trigonal Cd₃Zn₃S₄Se₂ [P3m1, no. 156] / DFT-HSE06 / calculated VBM–CBM gap: 2.2 eV
monoclinic Ir₂Rh₂Cu intermetallic [Cm, no. 8], at 10 GPa / HISS / calculated VBM–CBM gap: 0.0 eV
orthorhombic CaMgTe₂ (calcium magnesium telluride) [Cmcm, no. 63] / DFT-HSE06 / calculated VBM–CBM gap: 2.4 eV
monoclinic Ca₂TaO₃ (calcium tantalum oxide) [C2/m, no. 12], on the lattice of Ca2VO3 / HSEsol (remark: doubtful: a missing or small moment may come from starting with too little spin, or none) / calculated VBM–CBM gap: 0.0 eV